DFT results

double perovskite Sr2CuWO6 (biaxially strained by +1.5% in the (100) plane) was studied in DFT (r2SCAN), where its density of states within about 0.2 eV of the Fermi level equals 0.292 states/eV per atom, its energy relative to the unstrained cell equals 3.808 meV/atom and its mean in-plane stress, positive in tension equals 3.454 GPa.